crystal	space group	system	theory	remark	result
AlN (aluminum nitride)	F-43m, cubic	(100)-oriented surface, N site 0.74 Å under the highest surface atom, stepped slab, 19.7 Å thick, 6.18 × 6.18 Å² cell	r2SCAN	may depend on the slab's thickness	partial charge from Bader analysis -2.32 e; d_min(N-Al) 1.78 Å
ZrC (zirconium carbide)	Fm-3m, cubic	(111)-oriented surface, stepped cleavage, 16.3 Å slab, surface cell 6.66 Å × 6.66 Å, γ = 60°, Zr at 1.33 Å depth below the outermost atom	r2SCAN	may depend on the slab's thickness; r2SCAN probably overstates the clean faces' magnetism; the clean faces are a reconstruction, which may need heat to form	partial charge from Bader analysis 1.59 e; site-resolved magnetic moment 0.17 μ_B
ZrO2 (zirconia)	P42/nmc, tetragonal	(101)-oriented surface, tetragonal structure, 17.8 Å slab, cut between atomic planes 1.17 Å apart, with O outermost on both sides, reconstructed in a cell of 3.60 × 12.70 Å, for the O atom 1.57 Å below the outermost atom	r2SCAN	-	partial charge from Bader analysis -1.33 e; d_min(O-Zr) 1.992 Å
Re (rhenium)	P63/mmc, hexagonal	(10-11)-oriented surface, 16.8 Å slab, cut between atomic planes 1.75 Å apart, reconstructed in a cell of 5.24 × 5.51 Å at 105°, for the Re atom 0.03 Å below the outermost atom	r2SCAN	in r2SCAN the structure is unstable, or nearly so, even before it's strained	partial charge from Bader analysis -0.11 e; nearest-neighbour Re-Re distance 2.505 Å
BeO	P63mc	(0001) surface, wurtzite structure, 21.9 Å slab, with a stepped cut in a cell of 5.39 × 5.39 Å at 60°, on one of the slab's two faces, for the O atom 0.70 Å below the outermost atom	r2SCAN	may depend on the slab's thickness	partial charge from Bader analysis -1.71 e; d_min(O-Be) 1.527 Å
GaAs (gallium arsenide)	F-43m, cubic	(111)-oriented surface, stepped cleavage, slab 19.6 Å thick, in-plane lattice vectors of 8.02 and 8.02 Å at 60° to each other, arsenic atom 1.27 Å deeper than the top atom of one face	r2SCAN	may depend on the slab's thickness	partial charge from Bader analysis -0.74 e; d_min(As-Ga) 2.482 Å
IrSi (iridium monosilicide)	Pnma, orthorhombic	(001)-oriented surface, MnP-type structure, axes b < a < c, 18.8 Å slab, with a stepped cut in a cell of 5.54 × 6.50 Å, for the Ir atom 0.98 Å below the outermost atom	r2SCAN	r2SCAN probably overstates the clean faces' magnetism	partial charge from Bader analysis -1.46 e; d_min(Ir-Si) 2.354 Å